DFT results

Q: What does PBEsol on rescaled r2SCAN geometries give for the Mo-F pair (Mo on Cu's site and F on Cu's site) in Cu (Fm$\bar{3}$m, cubic) (108 atoms in the defect-free supercell) (remark: not checked against measurements; only an order of magnitude, with no vibrational entropy)?
A: The log10 of the equilibrium pairing constant (the pairs' concentration over the product of the lone atoms', all per host atom, in dilute solution at 100 °C) is 3.1 and the log10 of the equilibrium pairing constant (the pairs' concentration over the product of the lone atoms', all per host atom, in dilute solution at 400 °C) is 1.7.

Q: What does DFT-r2SCAN give for the Mg-O pair (Mg on Al's site and interstitial O) in Al (Fm-3m) (108-site supercell) (remark: not checked against measurements; only an order of magnitude, with no vibrational entropy)?
A: The log10 of the equilibrium pairing constant (the pairs' concentration over the product of the lone atoms', all per host atom, in dilute solution at 100 °C) is 3.6 and the log10 of the equilibrium pairing constant (the pairs' concentration over the product of the lone atoms', all per host atom, in dilute solution at 400 °C) is 2.3.